Compound  Space group  Case  Theory  Remark  E_f [eV/atom]
ScTaO4  P-4m2, No. 115  -  MACE-MPA-0 (machine-learned potential)  -  -3.2
TaTi2C3  Immm  -  PBE  -  -0.9
ordered BaZr0.5Ti0.5O3  Pmm2, No. 25  -  LDA  doubtful: it includes the strain energy of another functional's geometry  -3.7
MgZnO2  P3m1  -  PBE  -  -2.0
In4Al2P3Sb3  Cm  -  r²SCAN  -  -0.3
CuPdNiSn  F-43m, No. 216  -  PET-OMat-S (machine-learned potential)  -  -0.2
SrPCl  I4mm, No. 107  -  PET-OMat-S (machine-learned potential)  -  -1.0
CdZn5SeTe5  P3m1, No. 156  -  PBEsol  -  -0.4
NiCu3Al4  P4/mmm, No. 123  -  LDA  doubtful: it includes the strain energy of another functional's geometry  -0.3
YReRu2Si2  Cmmm, No. 65  -  PET-OMat-S (machine-learned potential)  -  -0.5
ordered Hf0.5Ti0.5N  P-6m2, No. 187  -  PET-OMat-S (machine-learned potential)  -  -1.7
CdSnO2  P4mm, No. 99  -  LDA  -  -1.2
NaTi3Se6  P-3m1  -  PBE+D3(BJ)  -  -1.2
Au4CuIn2Sn  Pmm2, No. 25  -  LDA  doubtful: it includes the strain energy of another functional's geometry  -0.1
Ga3Al2As4Bi  R3m, No. 160  -  PET-OMat-S (machine-learned potential)  -  -0.3
Zr3NbN4  P-6m2, No. 187  -  PET-OMAD-S (machine-learned potential)  -  -1.8
ordered Zr0.5Ti0.5Cl4  P2, No. 3  -  PBE+D3(BJ)  -  -1.8
SrAl2Te4  I422, No. 97  -  PET-OMat-S (machine-learned potential)  -  -0.8
Mg10ZnAs  Amm2, No. 38  -  PBE  doubtful: it includes the strain energy of another functional's geometry  0.0
Ge2BiSbTe5  Cm, No. 8  -  PBEsol  -  -0.1
ordered ZrNCl0.5Br0.5  -  two-dimensional (2D) nanosheet  PBEsol  -  -1.9
TaMoO4  P2_1/c, No. 14  -  PBE  doubtful: it includes the strain energy of another functional's geometry  -2.2
Li2TaNbO6  C2  -  PBEsol  -  -2.7
MgAgZnSn  F-43m, No. 216  -  optB88-vdW  doubtful: it includes the strain energy of another functional's geometry  0.0